r2SCAN run on α-aluminium oxide, Ta_Al center, net spin 3 μB at charge -1 and 2 μB at charge -2 (remark: this method missed its lab check) finished: transition level above valence band (-1/-2) = 6.99 eV, transition level below conduction band (-1/-2) = 0.16 eV
HSE06 run on α-quartz GeO2 (space group P3121), N on O's site next to N on O's site, in its lowest form at each charge (remark: not checked against measurements) finished: transition level above valence band (+1/0) = 3.13 eV, pressure coefficient of the transition level's height above the valence band (+1/0) = 23 meV/GPa, pressure coefficient of the transition level's depth below the conduction band (+1/0) = 33 meV/GPa
DD-RSH-CAM run on zircon-type hafnium orthosilicate, Au_Si center (remark: spin-orbit coupling matters here, and is left out; less sure for a partly filled d or f shell) finished: transition level above valence band (+1/0) = 1.81 eV, transition level below conduction band (+1/0) = 7.09 eV, transition level above valence band (0/-1) = 3.02 eV, transition level below conduction band (0/-1) = 5.87 eV, transition level above valence band (-1/-2) = 4.46 eV, transition level below conduction band (-1/-2) = 4.43 eV
r2SCAN run on monoclinic hafnium dioxide (space group P2_1/c, monoclinic), W_i center, net spin 1 μB at charge -3 and 0 μB at charge -4 (remark: one charge is never the lowest (negative U); one charge would lose its carrier to a band; this method missed its lab check) finished: transition level above valence band (-3/-4) = 4.63 eV, transition level below conduction band (-3/-4) = -0.04 eV
DD-r2SCAN run on GaN (gallium(III) nitride), Mg_Ga-Mn_Ga, in its lowest form at each charge (remark: not checked against measurements) finished: transition level above valence band (0/-1) = 1.53 eV, pressure coefficient of the transition level's height above the valence band (0/-1) = 14 meV/GPa, pressure coefficient of the transition level's depth below the conduction band (0/-1) = 23 meV/GPa
DD-RSH-CAM run on ZnInGaO4 (indium gallium zinc oxide) (space group R3m, rhombohedral), Na_Zn center (remark: the carriers may be the host's own; a charge may not be stable; the host's gap may be too wide; this method missed its lab check) finished: transition level above valence band (+1/0) = 1.60 eV, transition level below conduction band (+1/0) = 2.89 eV
HSE06 run on AlAs8Ga7 (space group F-43m, cubic), B_i center, an ordered alloy (remark: a lower state may be missing; spin-orbit coupling matters here, and is left out; this method missed its lab check) finished: transition level above valence band (+1/-1) = 1.14 eV, transition level below conduction band (+1/-1) = 0.34 eV
HISS run on diamond (carbon), Al_C-H_i, net spin 0 μB at charge 0 and 1 μB at charge -1 (remark: the pair isn't bound at some charges; this method missed its lab check) finished: transition level above valence band (0/-1) = 4.75 eV, transition level below conduction band (0/-1) = 1.27 eV